{"formula": "Ca4PBiBrCl", "sg": "P2/m", "xc": "GGA-PBEsol", "remark": "doubtful: the cell and its end members may not have kept one structure", "energy of mixing from Ca4PBiBr2 and Ca4PBiCl2 in the P2/m structure [meV/atom]": 10.99}